Computed values

Q: What does vdW-DF2 give for trigonal LaPdPb (space group P31m)?
A: The density of states within about 0.4 eV of the Fermi level is 0.475 states/eV per atom.

Q: What does r²SCAN+rVV10 give for tetragonal Cu₂InBi₂Se₂O₄ (space group I4/mmm)?
A: The density of states within about 0.4 eV of the Fermi level is 0.232 states/eV per atom.

Task: estimate the PBEsol result for monoclinic Y₃MgZnGa (space group Cm).
Answer: density of states within about 0.4 eV of the Fermi level 0.772 states/eV per atom, shear modulus (Hill average) 33.17 GPa, Young's modulus (Hill average) 84.09 GPa, energy of mixing from Y3Zn2Ga and Y3Mg2Ga in the P-3m1 structure -9.210 meV/atom, Poisson's ratio (Hill average) 0.268 and longitudinal speed of sound in a polycrystal 4.524 km/s

Task: estimate the PBEsol result for neutral Mo(Cr) (14-fold site) in tetragonal Ta₃Mo₂Cr₃N₄ (space group P4mm) (48 atoms per supercell).
Answer: density of states within about 0.4 eV of the Fermi level 0.372 states/eV per atom, spin polarisation near the Fermi level 10.42 %, net spin moment of the cell 6.864 μB and largest spin moment on one atom 1.776 μB

Q: What does PBEsol give for Pb substituting for Ge in Ti5Ge3 (space group P63/mcm) (1 in 12)?
A: The density of states within about 0.4 eV of the Fermi level is 0.764 states/eV per atom.

Q: What does r²SCAN-L give for tetragonal ScPd₄As₂ (space group P4₂/mnm)?
A: The density of states within about 0.4 eV of the Fermi level is 0.590 states/eV per atom.

Q: What does PBEsol+SOC give for Ga(Co) in D019 WCo₃ (16.7% Ga doping)?
A: The density of states within about 0.4 eV of the Fermi level is 0.886 states/eV per atom, the net spin moment of the cell is 0.645 μB, the largest spin moment on one atom is 0.354 μB and the largest orbital moment on one atom, in size is 0.024 μB.

Task: estimate the PBEsol result for Mo substituting for Ta in TiSi3TaC5 (space group P3m1) (1 in 4).
Answer: density of states within about 0.4 eV of the Fermi level 0.197 states/eV per atom

Task: estimate the SCAN result for TiMoMn4 (space group F-43m).
Answer: density of states within about 0.4 eV of the Fermi level 1.329 states/eV per atom

Q: What does SCAN give for neutral Hfᵢ in hexagonal Hf₅In₃ (space group P6₃/mcm) (32 atoms per supercell)?
A: The density of states within about 0.4 eV of the Fermi level is 0.858 states/eV per atom.

Task: estimate the PBEsol result for a neutral In-on-Sn antisite in Ni8InSn2 (space group Immm) (33-atom cell).
Answer: density of states within about 0.4 eV of the Fermi level 0.983 states/eV per atom

Task: estimate the GAM result for Pb(Ge) (site 1 of 3) in orthorhombic MgLa₂Ir₃Ge₄ (space group C222) (1 of 12 replaced).
Answer: density of states within about 0.4 eV of the Fermi level 0.669 states/eV per atom

Q: What does r2SCAN give for Hg(Zn) in monoclinic PdAu₂Cu₂Zn₂ (space group C2/m) (1 of 8 replaced)?
A: The density of states within about 0.4 eV of the Fermi level is 0.292 states/eV per atom.

Task: estimate the SOGGA result for hexagonal U₃Fe₂PtGa₃ (space group P6̄).
Answer: density of states within about 0.4 eV of the Fermi level 1.561 states/eV per atom, spin polarisation near the Fermi level 32.64 % and largest spin moment on one atom 1.048 μB

Q: What does r2SCAN give for Sr(Ca) in tetragonal CaPd₆Bi (space group P4/mmm) (1 of 4 replaced)?
A: The density of states within about 0.4 eV of the Fermi level is 0.450 states/eV per atom.

Q: What does PBEsol give for hexagonal La₂Ni₂GeAs (space group P6̄m2)?
A: The density of states within about 0.4 eV of the Fermi level is 0.712 states/eV per atom.

Q: What does PBEsol give for Sn(As) in hexagonal Cs₃As (space group P6₃cm) (1 of 6 replaced)?
A: The density of states within about 0.4 eV of the Fermi level is 0.690 states/eV per atom.

Task: estimate the HSEsol result for neutral V(N) in hexagonal TaWCN (space group P6̄m2) (32 atoms per supercell).
Answer: density of states within about 0.4 eV of the Fermi level 0.232 states/eV per atom

Task: estimate the r²SCAN+SOC result for Au5Cu3Sn8 (space group P3m1).
Answer: density of states within about 0.4 eV of the Fermi level 0.328 states/eV per atom

Q: What does HSE06 give for neutral V(Zr) (next to 2 Ni and 10 Si) in orthorhombic Zr₂NiSi₃ (space group Fmmm) (24 atoms per supercell)?
A: The density of states within about 0.4 eV of the Fermi level is 0.282 states/eV per atom.

Task: estimate the r²SCAN-L result for neutral Hᵢ in rhombohedral Hf₂Se₃ (space group R3̄) (30 atoms per supercell).
Answer: density of states within about 0.4 eV of the Fermi level 0.406 states/eV per atom

Task: estimate the optPBE-vdW result for Al(Mg) in trigonal MgLaNi₂P₂ (space group P3̄m1) (1 of 4 replaced).
Answer: density of states within about 0.4 eV of the Fermi level 0.418 states/eV per atom

Task: estimate the LDA result for CsCl-type YbIn.
Answer: density of states within about 0.4 eV of the Fermi level 4.772 states/eV per atom

Q: What does SCAN+rVV10 give for neutral Baᵢ in rhombohedral BaMg₂Ag₄Zn (space group R3̄m) (32 atoms per supercell)?
A: The density of states within about 0.4 eV of the Fermi level is 0.409 states/eV per atom.

Q: What does WC give for Ag(Pt) in L1₁-ordered PtCu (1 of 16 replaced)?
A: The density of states within about 0.4 eV of the Fermi level is 0.519 states/eV per atom.

Task: estimate the PBEsol result for orthorhombic Au₁₂In₃Sb (space group Fmm2).
Answer: density of states within about 0.4 eV of the Fermi level 0.304 states/eV per atom

Task: estimate the HSE06 result for Mn(Nb) (12-fold site) in tetragonal Nb₃B₂ (space group P4/mbm) (8.33% Mn doping).
Answer: density of states within about 0.4 eV of the Fermi level 0.259 states/eV per atom

Task: estimate the r2SCAN result for Au2Cu3InSn6 (space group R-3).
Answer: density of states within about 0.4 eV of the Fermi level 0.367 states/eV per atom

Task: estimate the PBEsol result for monoclinic Ag₅F₆ (space group C2/m).
Answer: density of states within about 0.4 eV of the Fermi level 0.467 states/eV per atom

Task: estimate the OFR2 result for Ag(Rh) (site 2 of 3) in tetragonal W₄Rh₅Zn (space group P4/mmm) (20% Ag doping).
Answer: density of states within about 0.4 eV of the Fermi level 0.594 states/eV per atom

Task: estimate the SG4 result for Cd(Mg) (site 1 of 2) in tetragonal Mg₃Pt₁₂Ge (space group P4/mmm) (1 of 6 replaced).
Answer: density of states within about 0.4 eV of the Fermi level 0.703 states/eV per atom

Task: estimate the PBEsol result for monoclinic Sr₄Pd₃AuZn₄ (space group Pm).
Answer: density of states within about 0.4 eV of the Fermi level 0.454 states/eV per atom, shear modulus (Hill average) 23.53 GPa, Young's modulus (Hill average) 62.53 GPa, highest zone-centre vibration of the computed cell 161.3 cm⁻¹, energy of mixing from SrPdZn and SrAuZn in the Pnma structure 2.637 meV/atom and Poisson's ratio (Hill average) 0.329